Simulation summary

Crystal	Symmetry	Method	Result	expt.
LaCePt2In6	Amm2	PBEsol	density 9.499 g/cm³; mean distance to the nearest neighbour 2.788 Å; lattice constant a 6.218 Å; lattice constant b 6.215 Å; lattice constant c 12.29 Å; mean distance from La to its 12 nearest neighbours 3.427 Å	-
WNi3Pt	Cm	r2SCAN	density 14.86 g/cm³; mean distance to the nearest neighbour 2.534 Å; lattice constant a 8.142 Å; lattice constant b 3.621 Å; lattice constant c 5.825 Å; β of the conventional cell 133.8 °	-
SiSe2	P21/c	HSE06+D3	density 3.715 g/cm³; mean distance to the nearest neighbour 2.272 Å; lattice constant a 6.671 Å; lattice constant b 8.284 Å; lattice constant c 6.184 Å; β of the conventional cell 103.3 °	SiSe2 (phase not stated): density 3.665 g/cm³
ZrNiAgAl	P-6m2	r2SCAN	density 7.172 g/cm³; mean distance to the nearest neighbour 2.607 Å; lattice constant a 4.282 Å; lattice constant c 8.305 Å; mean distance from the Ag site to its 11 nearest neighbours 2.780 Å	-